Computed values

B3LYP-D4/C-PCM run on second transition state for Ge–Si bond breaking in SiGe wet etching by aqueous HF with H3O⁺ (cluster model GeH(OH)2-SiH3), 3 further explicit waters, etchant at 1 mol/L, its parts already together, associative path; at this point: Ge-Si breaks and 4 H transfers finished: Ge(central)–Si(leaving) bond length = 3.195 Å, imaginary frequency magnitude = 190 1/cm